Calculated properties

HISS run on K2GeAs2 (Ibam) finished: computed bandgap energy Eg from HISS = 1.81 eV, computed HISS minimum direct gap minus fundamental gap = 0.11 eV
HISS run on Sr3Ga3N5 (P-1) finished: computed bandgap energy Eg from HISS = 3.21 eV, computed HISS minimum direct gap minus fundamental gap = 0.00 eV
HISS run on MgGa2GeN4 (I-42m) finished: computed bandgap energy Eg from HISS = 4.29 eV, computed HISS minimum direct gap minus fundamental gap = 0.00 eV
HISS run on Cu2ZnSiTe4 (I-4) finished: computed bandgap energy Eg from HISS = 1.57 eV, computed HISS minimum direct gap minus fundamental gap = 0.28 eV; vs experiment: Cu2ZnSiTe4 (tetragonal, I-42m): band gap 1.47 eV
HISS run on HgS (P63mc) finished: computed bandgap energy Eg from HISS = 0.78 eV, computed HISS minimum direct gap minus fundamental gap = 0.00 eV; vs experiment: HgS (cinnabar (alpha), P3121): band gap 2.1 eV (direct)
HISS run on AgZn2GaS4 (Pmn21) finished: computed bandgap energy Eg from HISS = 3.40 eV, computed HISS minimum direct gap minus fundamental gap = 0.00 eV
HISS run on ZnBe3Te4 (P-43m) finished: computed bandgap energy Eg from HISS = 2.96 eV, computed HISS minimum direct gap minus fundamental gap = 0.00 eV
HISS run on hexagonal YGaO3 (P63cm) finished: computed bandgap energy Eg from HISS = 5.63 eV, computed HISS minimum direct gap minus fundamental gap = 0.08 eV
HISS run on MgGa2Te2S2 (P-3m1) finished: computed bandgap energy Eg from HISS = 2.49 eV, computed HISS minimum direct gap minus fundamental gap = 0.61 eV
HISS run on defect chalcopyrite ZnGa2Se4 (I-4) finished: computed bandgap energy Eg from HISS = 2.92 eV, computed HISS minimum direct gap minus fundamental gap = 0.00 eV; vs experiment: band gap 2.2 eV (defect chalcopyrite, 298 K, approximate)
HISS run on CuMg2AlSe4 (I-42m) finished: computed bandgap energy Eg from HISS = 3.30 eV, computed HISS minimum direct gap minus fundamental gap = 0.00 eV
HISS run on beta-Mg2Si finished: computed bandgap energy Eg from HISS = 0.72 eV, computed HISS minimum direct gap minus fundamental gap = 2.19 eV; vs experiment: band gap 0.77 eV (antifluorite, 0 K, indirect)
HISS run on AgGa5S8 (P-42m) finished: computed bandgap energy Eg from HISS = 2.85 eV, computed HISS minimum direct gap minus fundamental gap = 0.24 eV
HISS run on ilmenite-type NaNbO3 finished: computed bandgap energy Eg from HISS = 6.46 eV, computed HISS minimum direct gap minus fundamental gap = 0.00 eV; vs experiment: NaNbO3 (perovskite, Pbcm): band gap 3.3 eV
HISS run on Li2BeSiS4 (Pc) finished: computed bandgap energy Eg from HISS = 5.21 eV, computed HISS minimum direct gap minus fundamental gap = 0.10 eV
HISS run on ZnGaAsS (R3m) finished: computed bandgap energy Eg from HISS = 2.33 eV, computed HISS minimum direct gap minus fundamental gap = 0.00 eV